According to HSE06 hybrid DFT, K2MgGeO4 (I-4) has a calculated band gap of 5.42 eV. According to DFT (PBEsol), Ni5Al4Si (P4/mmm) has a bulk modulus of 179 GPa.